Simulation summary

HSE06 run on In1 Li1 S1 Se1 (No. 160) finished: computed least direct gap = 2.26 eV
r2SCAN run on Zr8C3N4 (C2/m) finished: formation energy = -1.49 eV/atom
Slack's formula on r2SCAN+U's elastic constants run on Ni1 O5 Pd4 (No. 84) finished: lattice thermal conductivity at 300 K by Slack's formula = 1.0 W/(m K)
r2SCAN run on Hf₂AlN MAX phase (No. 194), (101̄2) face finished: surface energy = 1.99 J/m2
r2SCAN+U run on Li2 Mo1 O6 Sn1 (No. 146) finished: bulk modulus = 135 GPa
r2SCAN run on B1 C2 Ta3 (No. 164) finished: shear modulus = 218 GPa, Young's modulus = 531 GPa
r2SCAN run on Ge3 K4 Pb1 (No. 82) finished: bulk modulus = 16 GPa
phonons alone in r2SCAN, at 300 K run on RuRh3Be16Al4 (P3m1) finished: mean free path of electrons at 300 K in r2SCAN = 19.8 nm